With PBEsol, we obtain for Cs2SCl6 (Fm-3m) a cell parameter a of 10.16 Å, a crystallographic density Dx of 3.235 g/cc and an average nearest-neighbor distance of 2.602 Å.